We ran DFT (LDA) on MoSeTe (P-6m2) (+2.4% biaxial strain in the (0001) plane) and found that its energy relative to the unstrained cell is 14.12 meV/atom and its mean in-plane stress, positive in tension is 4.440 GPa.

When monoclinic MgCaCl4 (C2/m, #12) (+1% axial strain in the [010] direction) is calculated with PET-OMAD-S+D3(BJ) (machine-learned potential), the energy relative to the unstrained cell is 0.362 meV/atom and the uniaxial stress, positive in tension is 0.492 GPa.

We ran PET-MAD-S 1.6 (machine-learned potential) on monoclinic PdPt7GeSi7 (Pm, #6) (ε_biax = +3% in the (001) plane, all other strains zero) and found that its energy relative to the unstrained cell is 28.32 meV/atom and its mean in-plane stress, positive in tension is 9.287 GPa.

We ran DFT-PBEsol on SnGeSi8 (R3m) (+1.5% biaxial strain in the (0001) plane, other dimensions held) and found that its energy relative to the unstrained cell is 5.508 meV/atom and its mean in-plane stress, positive in tension is 2.668 GPa.

When ReRu3 (P63/mmc) (+2.25% biaxial strain in the (10-10) plane, other dimensions held) is calculated with PET-OMAD-S (machine-learned potential), the energy relative to the unstrained cell is 31.21 meV/atom and the mean in-plane stress, positive in tension is 15.40 GPa.

When GdPd3 (Pm-3m) (-0.8% biaxial strain in the (110) plane) is calculated with MACE-MPA-0 (machine-learned potential), the energy relative to the unstrained cell is 1.424 meV/atom and the mean in-plane stress, positive in tension is -1.572 GPa.

We ran SevenNet-0 (machine-learned potential) on orthorhombic ScGdO3 (biaxial ε_∥ = -1%, (001) plane) and found that its energy relative to the unstrained cell is 2.164 meV/atom and its mean in-plane stress, positive in tension is -2.730 GPa.

We ran PET-OMAD-S (machine-learned potential) on Y2GeO5 (C2/c) (-1.6% biaxial strain in the (001) plane) and found that its energy relative to the unstrained cell is 4.627 meV/atom and its mean in-plane stress, positive in tension is -3.384 GPa.

When trigonal ordered ZnSe0.5Te0.5 (P3m1, #156) (ε_biax = +2% in the (10-10) plane, all other strains zero) is calculated with PET-OMAD-S (machine-learned potential), the energy relative to the unstrained cell is 7.790 meV/atom and the mean in-plane stress, positive in tension is 2.357 GPa.

We ran GFN1-xTB (tight binding) on orthorhombic ordered Sn0.4Ge0.2Si0.4 (Imm2, #44) (+2.4% axial strain in the [100] direction) and found that its energy relative to the unstrained cell is 3.173 meV/atom and its uniaxial stress, positive in tension is 1.537 GPa.

When BaCaHf2O6 (Pm) (+2.25% uniaxial strain along [010]) is calculated with DFT-PBEsol, the energy relative to the unstrained cell is 4.733 meV/atom and the uniaxial stress, positive in tension is 4.826 GPa.

When triclinic Al2GaInS5O (P1, #1) (biaxial ε_∥ = +1.5%, (001) plane) is calculated with DFT-PBEsol, the energy relative to the unstrained cell is 3.659 meV/atom and the mean in-plane stress, positive in tension is 2.055 GPa.

When orthorhombic GaTa2Sc2As (F222, #22) (biaxial ε_∥ = -0.8%, (010) plane) is calculated with DFT-PBE, the energy relative to the unstrained cell is 1.648 meV/atom and the mean in-plane stress, positive in tension is -1.863 GPa.

We ran revPBE+D3 on RbLuSe2 (R-3m) (+6.75% shear strain between [11-20] and [1-100]) and found that its energy relative to the unstrained cell is 12.22 meV/atom and its shear stress is 1.923 GPa.

We ran PET-OMat-S (machine-learned potential) on TiW4 (C2/m) (-0.75% uniaxial strain along [010]) and found that its energy relative to the unstrained cell is 0.699 meV/atom and its uniaxial stress, positive in tension is -1.818 GPa.

We ran PET-OMat-S (machine-learned potential) on GaMo2C MAX phase (P63/mmc, #194) (biaxial ε_∥ = -3.6%, (11-20) plane) and found that its energy relative to the unstrained cell is 35.67 meV/atom and its mean in-plane stress, positive in tension is -11.75 GPa.